Task: estimate the PBE+D3(BJ) result for MoSeS (P-3m1) (+1.2% biaxial strain in the (0001) plane).
Answer: lattice constant a 3.250 angstrom, lattice parameter c 12.36 angstrom, density ρ 6.080 g/cm³, mean nearest-neighbor separation 2.453 angstrom, min. Se–1NN distance 2.530 angstrom and longest center-to-vertex distance in the Se coordination polyhedron 2.530 angstrom

Q: What does PBE+D3(BJ) give for MoAsF (R3m) (+0.75% uniaxial strain along [1-100])?
A: The lattice constant a is 3.047 angstrom, the density ρ is 6.563 g/cm³, the mean nearest-neighbor separation is 2.304 angstrom, the min. As–1NN distance is 2.531 angstrom, the longest center-to-vertex distance in the As coordination polyhedron is 2.538 angstrom and the average Poisson strain is -0.183 %.

Q: What does GGA-PBEsol give for Ni2CuAl3 (No. 99) (uniaxial strain ∥ [001]: +2.4%)?
A: The lattice constant a is 2.997 angstrom, the lattice parameter c is 8.338 angstrom, the density ρ is 5.804 g/cm³, the mean nearest-neighbor separation is 2.450 angstrom, the min. Ni–1NN distance is 2.384 angstrom and the average Poisson strain is -0.811 %.

Q: What does rev-vdW-DF2 give for PbSiCSn (No. 156) (under 8 GPa pressure)?
A: The lattice constant a is 3.200 angstrom, the lattice parameter c is 25.02 angstrom, the density ρ is 8.216 g/cm³, the mean nearest-neighbor separation is 2.370 angstrom, the min. C–1NN distance is 1.915 angstrom and the longest center-to-vertex distance in the C coordination polyhedron is 2.166 angstrom.